First-principles data

At the HSE06 hybrid DFT level, rhombohedral In4 Mg1 S1 Sb4 in R3m shows a calculated E_gap of 0.43 eV. At the HLE17 level, tetragonal Bi1 Ga4 P3 in I-42m shows a calculated E_gap of 0.69 eV. According to SG4, orthorhombic C1 Hf1 Ta2 in Cmmm has a calculated E_gap of 0.00 eV. At the HSE06 hybrid DFT level, Y3Sc2SiTe5 in C2/m (+1.6% biaxial strain in the (010) plane, other dimensions held) shows a calculated E_gap of 0.00 eV. At the HSE06 hybrid DFT level, tetragonal Al4 As5 B1 in I-4m2 shows a calculated E_gap of 1.63 eV. According to DD-RSH-CAM, orthorhombic F8 Ga1 Nb1 in Amm2 (cell parameters taken from InNbF8) has a calculated E_gap of 9.12 eV. At the HSE06 hybrid DFT level, Li2ZnSiTe4 in I-4 shows a calculated E_gap of 2.47 eV. At the HSE06 hybrid DFT level, orthorhombic Fe8 Mn1 Ni3 in Pmmm (5 GPa) shows a calculated E_gap of 0.00 eV. According to HSE06 hybrid DFT, In2Ge2Te7 in Fd-3m has a calculated E_gap of 0.00 eV. According to B3LYP, ScSiGeTaO8 in I-4m2 (+0.8% biaxial strain in the (001) plane) has a calculated E_gap of 5.71 eV. According to HSE06 hybrid DFT, hexagonal Pb1 S1 Se1 Zn1 in P6_3mc has a calculated E_gap of 1.87 eV. At the r2SCAN meta-GGA level, trigonal C1 Cu1 Nb2 S2 in P3m1 shows a calculated E_gap of 0.00 eV. At the DFT (PBEsol) level, monoclinic O5 V1 W1 in C2/c shows a calculated E_gap of 0.00 eV. According to AM05, rhombohedral Mg1 Pb3 Se4 in R-3m has a calculated E_gap of 0.40 eV. At the HSE06 hybrid DFT level, Al3B2As5 in I-4m2 shows a calculated E_gap of 1.27 eV. At the SCAN0 level, MgCd2Zn3S6 in P3m1 shows a calculated E_gap of 3.47 eV.